r2SCAN shifted to the HSE06 gap + spin-orbit coupling gives RbBiF4 (Pmmn) a refractive index at 589 nm for light polarized along a of 1.67, an index of refraction along b at a wavelength of 589 nm of 1.67 and a refractive index along the c axis at 589 nm of 1.65.